Compound & Space group & Case & Method & Remark & Highest zone-center phonon frequency [cm⁻¹] & observed \\
\hline
Cd$_2$PtO$_4$ & #65 & - & PBEsol & without LO-TO splitting & 556 & - \\
C6H5N3OS & P21 & - & r2SCAN+D3(BJ) & without LO-TO splitting & 3213 & - \\
Hf$_2$NbSi$_2$Ge & #65 & - & PBEsol & without LO-TO splitting & 355 & - \\
Hg$_2$Pb$_4$SeTe$_5$ & #156 & - & PET-OMAD-S+D3(BJ) (machine-learned potential) & without LO-TO splitting & 146 & - \\
Rb3CsAg2Bi2 & Pm & - & PET-OMat-S (machine-learned potential) & without LO-TO splitting & 153 & - \\
Hf$_2$Al & #63 & - & MACE-MPA-0 (machine-learned potential) & without LO-TO splitting & 205 & - \\
Ag5Sn & Amm2 & - & PET-MAD-S 1.6 (machine-learned potential) & without LO-TO splitting & 156 & - \\
NaScAsH & #186 & - & PBEsol & without LO-TO splitting & 1129 & - \\
ZrP$_2$O$_6$F$_2$ & #164 & - & SevenNet-0+D3(BJ) (machine-learned potential) & without LO-TO splitting & 1086 & - \\
Pb4ZnS5 & I4 & - & PET-OMAD-S (machine-learned potential) & without LO-TO splitting & 235 & - \\
Pd$_2$SbTe$_3$ & #164 & - & PBEsol & without LO-TO splitting & 192 & - \\
Rb2AuCuSe2 & C2/m & - & SG4 & without LO-TO splitting & 314 & - \\
Rh4LiGaGe2 & P4/mmm & - & PET-OMat-S (machine-learned potential) & without LO-TO splitting & 414 & - \\
Ga3Se3S & R-3m & - & LDA & without LO-TO splitting & 300 & - \\
YAgPb & #194 & - & HSE12s+SOC & without LO-TO splitting & 177 & - \\
Si & #12 & - & Stillinger-Weber (force field) & without LO-TO splitting & 594 & Si (Fd-3m): highest zone-centre phonon = 520 cm⁻¹ (Raman scattering) \\
La$_2$OsFeSi$_4$ & #38 & - & PET-OMat-S (machine-learned potential) & without LO-TO splitting & 436 & - \\
Pd$_5$CuCd$_4$ & #123 & - & PET-OMat-S (machine-learned potential) & without LO-TO splitting & 191 & - \\
Sc$_3$FeSn & #221 & - & PET-OMat-S (machine-learned potential) & without LO-TO splitting & 228 & - \\
ordered GaTe$_{0.5}$S$_{0.5}$ & #123 & cell parameters taken from Al$_2$TeS & r²SCAN & without LO-TO splitting & 197 & - \\
gamma TiAl & - & +1.5% uniaxial strain parallel to [110] & r²SCAN & without LO-TO splitting & 316 & - \\
Ag4Bi & C2/m & - & PBEsol & without LO-TO splitting & 133 & - \\
ZrCu$_4$Cd & #216 & - & PBEsol & without LO-TO splitting & 319 & - \\
TbYIn$_2$Al$_4$ & #123 & - & r²SCAN & without LO-TO splitting & 270 & - \\
Ga$_3$Al$_3$N$_4$As$_2$ & #156 & - & MACE-MPA-0 (machine-learned potential) & without LO-TO splitting & 652 & - \\
CdRhF$_6$ & #163 & - & MACE-MPA-0 (machine-learned potential) & without LO-TO splitting & 598 & - \\
Fe$_2$Ir$_5$Ni$_2$Si & #123 & - & PET-OMat-S (machine-learned potential) & without LO-TO splitting & 388 & - \\
Cs$_3$NaPd$_2$H$_4$ & #38 & - & PBEsol & without LO-TO splitting & 1741 & - \\
FeCo$_4$Ni$_3$ & #25 & - & r²SCAN & without LO-TO splitting & 290 & - \\
MgZn$_2$Se$_3$ & #119 & - & SevenNet-l3i5 (machine-learned potential) & without LO-TO splitting & 295 & - \\
LaNi3PtIn6 & Amm2 & - & SevenNet-0 (machine-learned potential) & without LO-TO splitting & 177 & - \\
Nb$_6$Cr & #12 & - & PET-OMat-S (machine-learned potential) & without LO-TO splitting & 225 & - \\